DFT results

La5Si3O (Fmmm), Sb substituting for Si (9-fold site), 1 in 12 by MS0 (remark: doubtful: it includes the strain energy of another functional's geometry) → substitution energy -1.01 eV
stannite Cu2ZnGeS4 (I-42m), Ir substituting for Zn, 1 in 4 by vdW-DF3-opt2 → substitution energy 2.48 eV
ZrSn2Se6, P replacing Se in a sheet, 1/24 substitution by LDA (remark: doubtful: it includes the strain energy of another functional's geometry) → substitution energy 1.74 eV
Cd6ZnS7 (F222), Hg replacing Cd (site 1 of 3), 1/12 substitution by WC (remark: doubtful: it includes the strain energy of another functional's geometry) → substitution energy 0.92 eV
AgC4N3 (Ima2), Au replacing Ag, 1/6 substitution by OFR2 (remark: doubtful: it includes the strain energy of another functional's geometry) → substitution energy 0.56 eV
Hg2ZnSe3 (P3m1), I replacing Se (next to 4 Hg), 1/12 substitution by HSE06 (remark: doubtful: it includes the strain energy of another functional's geometry) → substitution energy 0.78 eV
LaAs5 (P2_1/m), Pb replacing As (5-fold site), 1/30 substitution by LDA (remark: doubtful: it includes the strain energy of another functional's geometry) → substitution energy 0.55 eV
TaMo3S4Te4 (Pm), I substituting for Te (site 3 of 4), 1 in 8 by PET-OMAD-S (machine-learned potential) (remark: doubtful: it includes the strain energy of another functional's geometry) → substitution energy -0.12 eV
Cu2CdSnS2Se2 (Fmm2), Pb replacing Sn, 1/4 substitution by optB86b-vdW (remark: doubtful: it includes the strain energy of another functional's geometry) → substitution energy 0.77 eV
Na3TeH (P6_3/mmc), As replacing Te, 1/6 substitution by PET-OMat-S (machine-learned potential) → substitution energy 2.02 eV
A15 Nb3Si (Pm-3n), Sb replacing Nb, 1/24 substitution by PBEsol → substitution energy 0.49 eV
Cs2CuBrCl6 (I4/mmm), I substituting for Br, 1 in 4 by r2SCAN → substitution energy -0.19 eV
RuIr3 (P6_3/mmc), Co replacing Ru, 1/6 substitution by AM05 (remark: doubtful: it includes the strain energy of another functional's geometry) → substitution energy 0.10 eV
AlB2 (P6/mmm), Rh replacing Al, 1/18 substitution by r2SCAN (remark: doubtful) → substitution energy 0.38 eV
PtCu6 (R-3m), Ag replacing Pt, 1/4 substitution by SG4 (remark: doubtful: it includes the strain energy of another functional's geometry) → substitution energy 0.81 eV
RuO2 (P4_2/mnm), As replacing Ru, 1/8 substitution by HSE06 → substitution energy -0.36 eV
ordered FeGa0.25Al0.75 (Pmmm), Ru replacing Fe (next to 8 Al), 1/16 substitution by SOGGA (remark: doubtful: it includes the strain energy of another functional's geometry) → substitution energy -0.45 eV
In3Ga3P2Sb4 (Cm), Sn replacing In (site 1 of 3), 1/9 substitution by LDA (remark: doubtful: it includes the strain energy of another functional's geometry) → substitution energy 0.29 eV
Se2Cl (C2/m), Sb substituting for Se (3-fold site), 1 in 24 by PET-MAD-S 1.6+D3(BJ) (machine-learned potential) → substitution energy -0.68 eV
La5Sn3O (P63/mcm), Bi substituting for Sn, 1 in 12 by HSE06 → substitution energy -0.51 eV
W5MoIr5Cu (Pm), V substituting for W (site 5 of 5), 1 in 10 by LDA (remark: doubtful: it includes the strain energy of another functional's geometry) → substitution energy -0.35 eV
rock-salt TaC, Ir replacing Ta, 1/16 substitution by AM05 (remark: doubtful: it includes the strain energy of another functional's geometry) → substitution energy 4.55 eV
Au3In3BiSb2 (P3m1), Pt replacing Au (next to 4 In and 4 Sb), 1/12 substitution by PET-MAD-S 1.6 (machine-learned potential) → substitution energy -1.03 eV
H2MnPCO6 (C2/m), Si substituting for P, 1 in 4 by HSE06 → substitution energy 0.83 eV